DFT results

Q: What does HISS give for an O vacancy with added H near the interface of amorphous HfO2 on amorphous SiO2 (model 2) (0.3 Å into the amorphous HfO2 from interface 1) (remark: one site in one model; the passivant doesn't stay bonded at the defect; an unsure charge correction; the same calculation in HSE06 missed its lab check)?
A: The trap energy E_T − E_V for the +3/+1 transition, with respect to the a-HfO₂ valence band is 3.25 eV.

Task: estimate the r2SCAN-D4//ωB97X-D3(BJ) result for the reactant complex of the gas-phase reaction Hf(CH3CH(CH3)O)4 + SiH3NHSiH3 → Hf(CH3CH(CH3)O)3(N(SiH3)2) + CH3CH(CH3)OH (singlet; second reactant: a molecular model of an imide bridge; surface modeled: silicon nitride) (remark: not checked against measurements).
Answer: H_rel (298 K, separated reactants as zero) -52.2 kJ mol⁻¹

Q: What does HSE06 on r2SCAN geometries give for AlN (space group P63mc) doped with 1.3×10²¹ cm⁻³ Se (2.78% of the N sublattice) (q = 0 dopants in a periodic supercell, undoped-host r2SCAN lattice parameters, site symmetry C_s, scalar-relativistic) (remark: not checked against measurements)?
A: The percentage contribution of selenium to the conduction band minimum (CBM) is 1.0 % and the minority-minus-majority spin splitting of the conduction band minimum (CBM) is -0.128 eV.

Q: What does r2SCAN molecular dynamics give for the recoil ejection of Ge from the surface of H-terminated Ge(100)-(2×1) (one H per dimer atom) (outward normal kick of 10.96 eV, Ge site with 4 Ge-Ge bonds to the surface, 2.72 Å down from the uppermost atom, 1.28 nm² surface cell at 0 K, one trajectory)?
A: The increase in potential energy at t = 90.62 fs is 6.47 eV, the increase in potential energy at t = 108.22 fs is 7.31 eV, the increase in potential energy at t = 130.22 fs is 8.17 eV, the increase in potential energy at t = 154.42 fs is 8.53 eV, the increase in potential energy at t = 185.22 fs is 8.84 eV and the increase in potential energy at t = 222.62 fs is 9.41 eV.